Calculated properties

When iPrOH adsorbed on bare W(110) (non-dissociative adsorption, θ = 0.88 nm⁻²) is calculated with rev-vdW-DF2, the min. d(O–W), adsorbate O to surface W is 2.19 angstrom.